Simulation summary

According to rev-vdW-DF2, Cl loss from WCl$_6$* to give WCl$_5$* and Cl* on the Si-terminated (112) facet of tetragonal-phase WSi$_2$ already carrying 4.8 I adatoms per nm² (1.24 nm² cell) (remark: the saddle has no imaginary mode on a rigid slab; the layer rearranges into a higher form than its reference, and a lower one may exist) has a W-Cl distance in the transition state (breaking bond) of 2.62 Å, a net Bader charge on the adsorbate in the transition state of -0.64 e and a zero-point correction to the forward barrier of -0.02 eV. At the ωB97X-D3(BJ) level, the exchange reaction Nb(CH$_3$)$_3$Cl$_2$(g) + BH$_3$(g) → NbH(CH$_3$)$_2$Cl$_2$(g) + BH$_2$CH$_3$(g) shows a transition-state entropy at 298 K and 1 bar (relative to the separated reactants, singlet path) of -143.9 J/(mol K) and a zero-point contribution to the transition-state enthalpy (relative to the separated reactants, singlet path) of 12.4 kJ/mol. According to r2SCAN+rVV10, a surface Si atom (bonded to 3 Ti, and to O of the adsorbate; 0.1 Å above the adsorbate-free surface's top heavy atom) beside reacted MoOCl4 (split into Cl2Mo (on Si and Ti), O (on Si and Ti) and 2 × Cl (on Ti)) on bare C54-TiSi2(001) (coverage 0.64 per nm²) (remark: the thin slab distorts; the surface is metastable, as it has a lower form; other products may be lower) has a shortest bond length Si-Ti of 2.65 Å, a longest bond length Si-Ti of 3.00 Å and a bond length Si-O (to the adsorbate) of 1.71 Å. According to DFT (PBEsol), randomly placed interstitial O atoms in Co2Si (Pnma) (3.1 per 100 lattice sites, begun with parallel moments) has a typical distance from O to the nearest O of 4.41 Å, a typical distance from O to the nearest Si of 1.79 Å, a typical distance from O to the nearest Co of 1.99 Å, a typical distance from Si to the nearest Si of 3.02 Å, a typical distance from Si to the nearest Co of 2.26 Å and a typical distance from Co to the nearest Co of 2.47 Å. According to rev-vdW-DF2, an ordered monolayer of the phosphonic acid C8H19O3P (R-PO(OH)2 → RPO3H* + ½ H2, R = octyl) on bare Nb(110) (remark: this kind of calculation missed its lab check) has a packing density with the lowest energy per molecule (out of 3.72, 4.34 and 5.21) of 3.72 molecules/nm². At the HSE06 ΔSCF on r2SCAN+rVV10 geometries level, an N atom (bonded to 2 C and Hf, and to Si of the surface) of intact adsorbed Hf(NEt2)4 on amorphous SiO$_2$ with a surface fluorine density of 4.1 nm⁻² (coverage 0.69 per nm²) (remark: not checked against measurements; one small patch, and a learned potential made the glass; the surface is metastable, as it has a lower form) shows a core-level N 1s binding-energy shift (relative to N bonded to 2 C and Hf in gaseous Hf(NEt2)4) of 2.25 eV. At the PBEsol on r2SCAN+rVV10 geometries level, a free-standing (001) film of 6 cation layers cut from polar orthorhombic (Pca21) Hf0.5Zr0.5O2 (polar axis c, Hf and Zr in alternate planes, 1×2 cell, with 2 × (OH⁻ added on the positive face and H⁺ added on the negative face), doped with 1 La for Hf and 1 F for O per 53 Å² cell, dopants in the outermost cation layer at the polarization's negative face) (remark: not checked against measurements; sensitive to the arrangement of H) shows a change on doping in the vacuum-level step (polarization's positive face minus polarization's negative face) of 0.00 eV. At the r2SCAN+rVV10 on rescaled rev-vdW-DF2 geometries level, a layer of O adatoms on Al-terminated NiAl(100) (4.5 O atoms/nm²) (remark: the same calculation in rev-vdW-DF2 missed its lab check on pure metals; the clean slab may be magnetic; the layer reconstructs the surface, and other reconstructions may be lower) shows a mean adsorption energy per O atom (O taken from gaseous H2O minus H2, negative if exothermic) of -1.85 eV. At the PBEsol + non-self-consistent spin-orbit coupling on rescaled r2SCAN geometries level, a free-standing [001] NW (diameter 0.58 nm) of HfSi$_2$ (Cmcm) (6 atoms per repeat, as Hf2Si4, 300 K, current along the wire) (remark: not checked against measurements) shows a ballistic conductance of 4.31 G₀, a ballistic conductance per cross-sectional area of 1.27 ×10¹⁵ S/m², a ratio to the bulk's ballistic conductance per area of 3.05 and a ratio to the bulk's conductivity (at the same constant relaxation time) of 2.18. According to HSE06//r2SCAN+rVV10, the removal of one surface atom as CCl2(g) on initially unpassivated, dimerized diamond (100) in the symmetric (2×1) structure, after adsorbing 15.8 chlorine atoms per nm² (1.01 nm² cell) (remark: not checked against measurements; a rebuilt layer, which a real surface needn't reach; an upper bound; r2SCAN+rVV10's magnetism here may be an artefact) has a removal energy (at the easiest site found, with any ligands taken from the surface) of 5.96 eV. According to DFT (r2SCAN), a P$_{\mathrm{N}}$-N$_{\mathrm{i}}$ pair in wurtzite GaN (charge -1, C1 symmetry, further mode above the host's phonon bands: the highest of 2, largest on an N with 4 Ga as neighbours) has a harmonic wavenumber of 810 cm-1. According to DFT (r2SCAN), an O atom (bonded to 1 In, 1 Ga and 1 Zn; 2.99 Å from the defect) at an O vacancy holding two H (charge 0; as two H on metals; the missing O was bonded to 1 Ga and 3 Zn; nearest metals Ga at 1.6 Å, Zn at 2.1 Å, Zn at 2.2 Å, Zn at 2.7 Å and Zn at 3.4 Å) in amorphous In-Ga-Zn oxide (In:Ga:Zn = 1:3:6) (remark: not checked against measurements; a learned potential made the glass; with the core hole its sign may differ) has an initial-state O 1s binding-energy shift (relative to its element's mean in the defect-free film) of -0.36 eV and an initial-state O 1s binding-energy shift (relative to the same atom without the defect) of -0.31 eV. According to DFT (PBEsol), the band of the C-H stretch of CH3 bonded to Ru and Si (the higher in wavenumber of 2 such; 2 modes per cell) at the reacting site before the step SiMe3* → SiMe2* + Me* (earlier: SiMe3(NMe2) dissociates at its bond to NMe2) on clean Ru(0001) (1.0 nm² cell) (remark: such values missed their lab check in r2SCAN+rVV10) has a harmonic wavenumber (intensity-weighted mean) of 2958 cm-1. According to DFT (r2SCAN), an O atom (bonded to 1 Ga and 2 Zn; 2.81 Å from the defect) at interstitial H (charge -1; as H on metal; nearest metals Zn at 1.7 Å, Zn at 1.7 Å, Zn at 2.6 Å, Ga at 2.7 Å and Zn at 2.7 Å) in amorphous oxide of Ga and Zn in the atomic ratio 1:2 (remark: such values missed their lab check; a learned potential made the glass; usually not the lowest form at this charge) has a quadrupole coupling C_Q of ¹⁷O of 5.40 MHz and a field-gradient asymmetry η of 0.38. At the HSE06 on r2SCAN geometries level, an O atom (bonded to 1 In, 1 Ga and 2 Zn; 2.82 Å from the defect) at an O vacancy with one H 3.6 Å away (charge -1; as H on metal; the missing O was bonded to 2 In, 1 Ga and 1 Zn; the metals nearest to the vacant site are Zn at 1.8 Å, In at 1.8 Å, Zn at 2.5 Å, In at 2.7 Å and In at 3.5 Å) in amorphous indium gallium zinc oxide with an atomic ratio of In:Ga:Zn = 4:1:1 (remark: such values missed their lab check; a learned potential made the glass; it may ionize in a larger cell; metals trap two of the electrons, and in HSE06 such forms are almost never as stable as charge +1) shows a quadrupole coupling C_Q of ¹⁷O of 3.56 MHz. According to HSE06 ΔSCF on r2SCAN geometries, a Zn atom (neighbours O at 1.86, 1.98, 2.05 and 2.12 Å; nearest metal Ga at 2.50 Å; 2.67 Å from the defect) at an O vacancy (charge +2; the missing O was bonded to 1 Ga and 2 Zn; nearest metals Zn at 2.0 Å, Zn at 2.7 Å, Ga at 2.7 Å, Zn at 2.8 Å and Zn at 3.0 Å) in amorphous oxide of Ga and Zn in the atomic ratio 1:5 (remark: not checked against measurements; a learned potential made the glass; includes a lasting rearrangement of the glass; without the cell's charged background, about 0.2 eV higher per unit of positive charge) has a core-level Zn 2p binding-energy shift (relative to its element's mean in the defect-free film) of 0.53 eV.